First-principles data

Q: What does r2SCAN+rVV10 give for a surface W atom (bonded to 2 O, H and 10 W; 1.2 Å below the adsorbate-free surface's top heavy atom) beside the adsorbed product of the step H2O → OH* + H* (H2O dissociates at a bond to H) on W(110), with half a layer of O in threefold hollows (2×1) (coverage 0.88 per nm²) (remark: the product may have lower forms)?
A: The shortest W–O bond length is 2.03 Å, the longest W-O bond distance is 2.08 Å, the d_W-H is 2.19 Å, the smallest bonded W–W distance is 2.66 Å and the longest W–W bond length is 3.19 Å.